Q: What does r2SCAN give for LaNiAg (space group Cmcm)?
A: The K0 is 68 GPa.

Task: estimate the PBEsol result for Sc5Cu2Sb (space group I4/mcm).
Answer: average formation energy E_f for a vacancy set 1.62 eV

Q: What does r2SCAN give for La24Ti11GeO60 (space group Pm)?
A: The enthalpy of formation is -3.6 eV per atom.

Q: What does r2SCAN give for Ba3Ru2O9 (space group R-3c)?
A: The enthalpy of formation is -2.0 eV per atom.